First-principles data

BaTa4C6 (P4/mmm), -1% uniaxial strain along [110] / r2SCAN+rVV10 / electronic DOS in a window of about ±0.4 eV centered on the Fermi energy: 0.488 states/eV per atom
Pd3Se4 (Fd-3m) / DFT (r2SCAN) / electronic DOS in a window of about ±0.4 eV centered on the Fermi energy: 0.497 states/eV per atom / GH: 15.94 GPa / VRH-averaged elastic modulus E: 45.33 GPa / elastic modulus C11: 114.2 GPa / elastic modulus C12: 87.93 GPa / elastic modulus C44: 18.13 GPa
CdI2-type NiO₂, +1.5% axial strain in the [0001] direction / r2SCAN+D3(BJ) / computed direct gap Eg,dir: 1.579 eV
Au₅Ag₄ (I4/mmm) / DFT (PBEsol) / volume per atom: 16.8 Å³ per atom